formula  symmetry  system  functional  remark  result  measured
tetragonal NbSiAs  P4/nmm  -  r²SCAN  -  net spin moment 0.00 μB/atom  -
hexagonal iron gallium carbide (Fe5Ga3C)  P63/mcm  -  r²SCAN  -  compression modulus 141 GPa  -
monoclinic La2GeSi(001) slab  P21/m  -  r²SCAN  on (001), next to La and Si  r²SCAN barrier height ΔE‡ for dissociating adsorbed N2 0.32 eV; transition-state (TS) energy for N2 splitting at the r2SCAN level -0.72 eV; DFT-r2SCAN energy of side-by-side N2 dissociation products -2.85 eV  -
orthorhombic MoO2 (molybdenum dioxide)  Pbcn  (001)-oriented surface  r2SCAN+U  -  electron work function 5.01 eV  MoO2 (P21/c): work function = 5.9 eV (photoemission spectroscopy)